DFT results

MgY2Te3 in R-3c; r2SCAN+rVV10; Y 4d contribution to N(E_F) in states per eV per Y atom: 0.82; Te 5s contribution to N(E_F) in states per eV per Te atom: 0.007; Te 5p contribution to N(E_F) in states per eV per Te atom: 0.061
Ni6GeSe2 in I4mm; r²SCAN; Ni 3d contribution to N(E_F) in states per eV per Ni atom: 0.49; Ge 4s contribution to N(E_F) in states per eV per Ge atom: 0.011; Ge 4p contribution to N(E_F) in states per eV per Ge atom: 0.18; Se 4p contribution to N(E_F) in states per eV per Se atom: 0.32
Ga2Ir2La in P4/nmm; r²SCAN; La 5d contribution to N(E_F) in states per eV per La atom: 0.44; La 4f contribution to N(E_F) in states per eV per La atom: 0.065; Ir 5d contribution to N(E_F) in states per eV per Ir atom: 0.34; Ga 4s contribution to N(E_F) in states per eV per Ga atom: 0.056; Ga 4p contribution to N(E_F) in states per eV per Ga atom: 0.30
Rh3Ta2Ti in Cmmm; r²SCAN; Ti 3d contribution to N(E_F) in states per eV per Ti atom: 1.56; Ta 5d contribution to N(E_F) in states per eV per Ta atom: 0.79; Rh 4d contribution to N(E_F) in states per eV per Rh atom: 0.37
AuRh3Y4 in P4/mmm; r²SCAN; Y 4d contribution to N(E_F) in states per eV per Y atom: 0.45; Rh 4d contribution to N(E_F) in states per eV per Rh atom: 0.40; Au 5d contribution to N(E_F) in states per eV per Au atom: 0.093
K4UNp3S8 in R-3m; r2SCAN+rVV10; U 6d contribution to N(E_F) in states per eV per U atom: 0.020; U 5f contribution to N(E_F) in states per eV per U atom: 0.59; Np 6d contribution to N(E_F) in states per eV per Np atom: 0.021; Np 5f contribution to N(E_F) in states per eV per Np atom: 0.022; S 3p contribution to N(E_F) in states per eV per S atom: 0.008
AgRh2Mg8 in Cmmm; r²SCAN; Rh 4d contribution to N(E_F) in states per eV per Rh atom: 0.60; Ag 4d contribution to N(E_F) in states per eV per Ag atom: 0.027
EuNi2B2C in I4/mmm; r²SCAN; Eu 5d contribution to N(E_F) in states per eV per Eu atom: 0.32; Eu 4f contribution to N(E_F) in states per eV per Eu atom: 1.37; Ni 3d contribution to N(E_F) in states per eV per Ni atom: 0.63; B 2p contribution to N(E_F) in states per eV per B atom: 0.17; C 2p contribution to N(E_F) in states per eV per C atom: 0.11
PdRhSr3 in P2_1/c; r²SCAN; Sr 4d contribution to N(E_F) in states per eV per Sr atom: 0.36; Rh 4d contribution to N(E_F) in states per eV per Rh atom: 0.51; Pd 4d contribution to N(E_F) in states per eV per Pd atom: 0.087
Sc4Sb2AsS in P2/m; r²SCAN; Sc 3d contribution to N(E_F) in states per eV per Sc atom: 0.48; Sb 5s contribution to N(E_F) in states per eV per Sb atom: 0.002; Sb 5p contribution to N(E_F) in states per eV per Sb atom: 0.097; As 4s contribution to N(E_F) in states per eV per As atom: 0.003; As 4p contribution to N(E_F) in states per eV per As atom: 0.056; S 3p contribution to N(E_F) in states per eV per S atom: 0.039
Sn3Ca5O in I4/mcm; r²SCAN; Ca 3d contribution to N(E_F) in states per eV per Ca atom: 0.26; Sn 5s contribution to N(E_F) in states per eV per Sn atom: 0.005; Sn 5p contribution to N(E_F) in states per eV per Sn atom: 0.83; O 2p contribution to N(E_F) in states per eV per O atom: 0.017
RhCoTiSi in F-43m; r²SCAN; Ti 3d contribution to N(E_F) in states per eV per Ti atom: 0.23; Co 3d contribution to N(E_F) in states per eV per Co atom: 0.055; Rh 4d contribution to N(E_F) in states per eV per Rh atom: 0.096; Si 3p contribution to N(E_F) in states per eV per Si atom: 0.038
SnCu4Sb in F-43m; r²SCAN; Cu 3d contribution to N(E_F) in states per eV per Cu atom: 0.079; Sn 5s contribution to N(E_F) in states per eV per Sn atom: 0.11; Sn 5p contribution to N(E_F) in states per eV per Sn atom: 0.38; Sb 5s contribution to N(E_F) in states per eV per Sb atom: 0.065; Sb 5p contribution to N(E_F) in states per eV per Sb atom: 0.37
Ce4N2Te2Se in C2/m; r2SCAN+rVV10; Ce 5d contribution to N(E_F) in states per eV per Ce atom: 0.19; Ce 4f contribution to N(E_F) in states per eV per Ce atom: 1.61; N 2p contribution to N(E_F) in states per eV per N atom: 0.015; Te 5s contribution to N(E_F) in states per eV per Te atom: 0.001; Te 5p contribution to N(E_F) in states per eV per Te atom: 0.025; Se 4p contribution to N(E_F) in states per eV per Se atom: 0.012
Sn3GaSr4 in Pmm2; r²SCAN; Sr 4d contribution to N(E_F) in states per eV per Sr atom: 0.26; Ga 4s contribution to N(E_F) in states per eV per Ga atom: 0.014; Ga 4p contribution to N(E_F) in states per eV per Ga atom: 0.44; Sn 5s contribution to N(E_F) in states per eV per Sn atom: 0.011; Sn 5p contribution to N(E_F) in states per eV per Sn atom: 0.16
In4PtRh3 in I4/mmm; r²SCAN; Rh 4d contribution to N(E_F) in states per eV per Rh atom: 0.69; Pt 5d contribution to N(E_F) in states per eV per Pt atom: 0.25; In 5s contribution to N(E_F) in states per eV per In atom: 0.034; In 5p contribution to N(E_F) in states per eV per In atom: 0.22
Ga4Rh2LaCa in Amm2; r²SCAN; Ca 3d contribution to N(E_F) in states per eV per Ca atom: 0.25; La 5d contribution to N(E_F) in states per eV per La atom: 0.53; La 4f contribution to N(E_F) in states per eV per La atom: 0.072; Rh 4d contribution to N(E_F) in states per eV per Rh atom: 0.39; Ga 4s contribution to N(E_F) in states per eV per Ga atom: 0.057; Ga 4p contribution to N(E_F) in states per eV per Ga atom: 0.36
Pd2ZrSr in P4/mmm; r²SCAN; Sr 4d contribution to N(E_F) in states per eV per Sr atom: 0.47; Zr 4d contribution to N(E_F) in states per eV per Zr atom: 1.07; Pd 4d contribution to N(E_F) in states per eV per Pd atom: 0.16
Ba6Ge2Br3Cl in C2/m; r2SCAN+rVV10; Ba 5d contribution to N(E_F) in states per eV per Ba atom: 0.16; Ge 4s contribution to N(E_F) in states per eV per Ge atom: 0.00; Ge 4p contribution to N(E_F) in states per eV per Ge atom: 0.40; Br 4p contribution to N(E_F) in states per eV per Br atom: 0.006; Cl 3p contribution to N(E_F) in states per eV per Cl atom: 0.001
Ir2LaSi4 in Pnma; r²SCAN; La 5d contribution to N(E_F) in states per eV per La atom: 0.21; La 4f contribution to N(E_F) in states per eV per La atom: 0.061; Ir 5d contribution to N(E_F) in states per eV per Ir atom: 0.16; Si 3p contribution to N(E_F) in states per eV per Si atom: 0.16
K3CrNp3S8 in R-3m; r2SCAN+rVV10; Cr 3d contribution to N(E_F) in states per eV per Cr atom: 0.011; Np 6d contribution to N(E_F) in states per eV per Np atom: 0.080; Np 5f contribution to N(E_F) in states per eV per Np atom: 0.65; S 3p contribution to N(E_F) in states per eV per S atom: 0.054
Al3Ag in Pmmn; r²SCAN; Ag 4d contribution to N(E_F) in states per eV per Ag atom: 0.043; Al 3p contribution to N(E_F) in states per eV per Al atom: 0.23
InRu6Ti5 in Immm; r²SCAN; Ti 3d contribution to N(E_F) in states per eV per Ti atom: 0.20; Ru 4d contribution to N(E_F) in states per eV per Ru atom: 0.15; In 5s contribution to N(E_F) in states per eV per In atom: 0.039; In 5p contribution to N(E_F) in states per eV per In atom: 0.26
Ir4Mg8Ca in I4/mmm; r²SCAN; Ca 3d contribution to N(E_F) in states per eV per Ca atom: 0.37; Ir 5d contribution to N(E_F) in states per eV per Ir atom: 0.83
Ta12O29 in C2/m; r²SCAN; Ta 5d contribution to N(E_F) in states per eV per Ta atom: 0.68; O 2p contribution to N(E_F) in states per eV per O atom: 0.019
Na6Au2Ga in R-3m; r²SCAN; Au 5d contribution to N(E_F) in states per eV per Au atom: 0.073; Ga 4s contribution to N(E_F) in states per eV per Ga atom: 0.042; Ga 4p contribution to N(E_F) in states per eV per Ga atom: 1.83
MgAg8Sn2 in C2/m; r²SCAN; Ag 4d contribution to N(E_F) in states per eV per Ag atom: 0.039; Sn 5s contribution to N(E_F) in states per eV per Sn atom: 0.089; Sn 5p contribution to N(E_F) in states per eV per Sn atom: 0.43
In6PdRhBa2 in Immm; r²SCAN; Ba 5d contribution to N(E_F) in states per eV per Ba atom: 0.38; Rh 4d contribution to N(E_F) in states per eV per Rh atom: 0.41; Pd 4d contribution to N(E_F) in states per eV per Pd atom: 0.18; In 5s contribution to N(E_F) in states per eV per In atom: 0.047; In 5p contribution to N(E_F) in states per eV per In atom: 0.26
Sn2Sr6Ge in P-62m; r²SCAN; Sr 4d contribution to N(E_F) in states per eV per Sr atom: 0.010; Sn 5s contribution to N(E_F) in states per eV per Sn atom: 0.00; Sn 5p contribution to N(E_F) in states per eV per Sn atom: 0.026; Ge 4s contribution to N(E_F) in states per eV per Ge atom: 0.002; Ge 4p contribution to N(E_F) in states per eV per Ge atom: 0.007
Al3Ag2Ba in P6/mmm; r²SCAN; Ba 5d contribution to N(E_F) in states per eV per Ba atom: 0.43; Ag 4d contribution to N(E_F) in states per eV per Ag atom: 0.049; Al 3p contribution to N(E_F) in states per eV per Al atom: 0.37
Cu2CrTe4 in I-42m; r2SCAN+rVV10; Cu 3d contribution to N(E_F) in states per eV per Cu atom: 0.19; Cr 3d contribution to N(E_F) in states per eV per Cr atom: 0.43; Te 5s contribution to N(E_F) in states per eV per Te atom: 0.004; Te 5p contribution to N(E_F) in states per eV per Te atom: 0.46
AlCo4Ge3 in R3; r²SCAN; Co 3d contribution to N(E_F) in states per eV per Co atom: 0.22; Al 3p contribution to N(E_F) in states per eV per Al atom: 0.11; Ge 4s contribution to N(E_F) in states per eV per Ge atom: 0.034; Ge 4p contribution to N(E_F) in states per eV per Ge atom: 0.14